Simulation summary

Task: estimate the r2SCAN+rVV10 with HSE06 band edges result for a CdBr2/GaS heterobilayer (remark: this method failed a lab check: barrier for holes).
Answer: VBM of the bottom layer relative to the top layer 1.09 eV

Task: estimate the r2SCAN+rVV10 with HSE06 band edges result for a SnS/Mo0.5W0.5S2 heterobilayer (remark: this method failed a lab check: barrier for holes).
Answer: VBM of the bottom layer relative to the top layer -0.857 eV